amorphous SiO₂ surface bearing 4.1 Si-CH₃ groups per square nanometer, etch step (*O)2Si(CH3)2 + HCl(g) → (*O)SiCl(CH3)2 + *OH (HCl breaking the Si-O back bond), Si center, neighbors before reaction O (1.64 Å), O (1.65 Å), C (1.84 Å) and C (1.85 Å), scission of the 1.65 Å bond, 1.45 nm² cell by HSE06-D3(BJ)//r2SCAN+rVV10 (remark: one patch of a glass that a learned potential made; one site of one small amorphous model) -> calculated thin-slab energy gap before the reaction step, taking surface states into account 6.96 eV, HOMO level of the slab before the etch step (E_vac = 0) -7.94 eV, pre-reaction lowest unoccupied energy level of the slab with respect to vacuum -0.98 eV, calculated E_gap (thin slab, incl. surface states, TS) 6.26 eV
reaction Ru(PhEt)* + O* → Ru(cyclo[C(CHCH3)CHCHCHCHCH])* + OH* on Ru(10-11), PhEt: ethylbenzene by rev-vdW-DF2 (remark: the barrier may be too low, as DFT didn't follow the whole path) -> stretched C-H bond length in the TS geometry (bond breaking) 1.67 Å, length of the forming H-O bond in the transition state 1.06 Å, transition-state imaginary-mode wavenumber with immobile slab atoms, sign dropped 169 cm⁻¹, total net Bader charge of the adsorbed species in the TS geometry -0.46 e, zero-point energy correction to the forward activation energy -0.12 eV
InGaZnO₄ [P2/m], tin–aluminum complex (Sn(Ga)–Al(Ga)), row-ordered Ga/Zn, charge state +1 by r²SCAN (remark: such values missed their lab check, which had only other elements) -> initial-state Zn 2p BE shift vs. pristine bulk (one atom, 2.8 Å from defect center) 0.58 eV, initial-state Ga 2p BE shift vs. pristine bulk (one atom, 3.5 Å from defect center) 0.32 eV, initial-state Ga 2p BE shift vs. pristine bulk (one atom, 3.6 Å from defect center) 0.56 eV, initial-state Zn 2p BE shift vs. pristine bulk (one atom, 4.2 Å from defect center) 0.27 eV, initial-state Zn 2p BE shift vs. pristine bulk (one atom, 4.4 Å from defect center) 0.51 eV, initial-state Ga 2p BE shift vs. pristine bulk (one atom, 4.9 Å from defect center) 0.18 eV
Si, arsenic interstitial (Asᵢ), total magnetic moment 0 μB for q = +3 and 1 μB for q = +2 by HSE (remark: the same atoms are lower as another defect; it has rearranged away from the named sites; one charge is never the lowest (negative U)) -> mass-weighted displacement ΔQ between charge states +3 and +2 6.45 amu^½ Å, largest single-atom relaxation between charge states +3 and +2 0.77 Å